First-principles data

| crystal | theory | remark | migration barrier in the easiest direction minus the bulk's [eV] | migration barrier in the easiest direction minus the bulk's, plus the segregation energy [eV] |
|---|---|---|---|---|
| diffusion of the Al self-interstitial along the Σ5 (310)[001] symmetric tilt grain boundary in θ-CuAl2 | r2SCAN | not checked against measurements; may depend on the cell's width; the defect's lowest form includes an antisite, and might come apart | 0.22 | -0.84 |